Compound; System; Functional; Remark; Result
adsorbate-free α-Al₂O₃(0001); ordered monolayer of the sulfonic acid C18H38O3S (R-SO3H → RSO3* + H*, R = octadecyl, H* on a surface anion), molecular coverage 2.56 nm⁻², 1 per periodic cell; rev-vdW-DF2; "this kind of calculation missed its lab check; such changes were mostly too negative"; change in work function after coating, taken as the vacuum-level step with band bending neglected -0.27 eV
bare Cu(111) surface; ordered monolayer of the thiol C11H25NS (R-SH → RS* + ½ H2, R = 11-aminoundecyl), molecular coverage 4.55 nm⁻², 1 per periodic cell; r2SCAN+rVV10 on rev-vdW-DF2 geometries; "this kind of calculation missed its lab check; without the metal adatoms that real thiolates bind; such changes were mostly too negative"; work-function modification Δϕ due to the coating -1.51 eV
bare (001) surface of the monoclinic polymorph of HfO₂; ordered monolayer of the alcohol C18H38O (R-OH → RO* + H*, R = octadecyl, H* on a surface anion), molecular coverage 2.53 nm⁻², 2 per periodic cell; BEEF-vdW on rev-vdW-DF2 geometries; "this kind of calculation missed its lab check; such changes were mostly too negative"; change in work function after coating, taken as the vacuum-level step with band bending neglected -1.09 eV